H3PO4 attack on an Al(OH)F(H2O)-OAl(OH)2(H2O) cluster representing Al2O3 with Al–O bond rupture in aqueous medium, 3 extra explicit H2O, [etchant] = 1 M, incoming ligand coordinates to the metal first | r²SCAN-D4/SMD//B3LYP-D4 (remark: this method missed its lab check; the change with temperature is unreliable; the metal has fewer neighbors than in many solids, so may react far more easily than its film; the metal may hold too few waters; ωB97M-V's barriers on metals are below measured ones; forms with a further bridge, which can be much lower, were left out) | log10 of the per-bond transition state theory rate in s⁻¹ at 80 °C in 1 M etchant 6.2 | log10 of the per-bond transition state theory rate in s⁻¹ at 160 °C in 1 M etchant 7.6
the aqueous oxidation of the Si-Ge bond of Si(GeH3)2(OH)-GeH3 (a cluster model of SiGe) by H2O2, 3 further explicit waters, etchant at 1 mol/L, multistep oxidation | r²SCAN-D4/SMD//B3LYP-D4 (remark: this method missed its lab check; the change with temperature is unreliable; ωB97M-V's barriers for Ge and SiGe are far above those from measured etch rates) | log10 of the per-bond transition state theory rate in s⁻¹ at 80 °C in 1 M etchant 1.8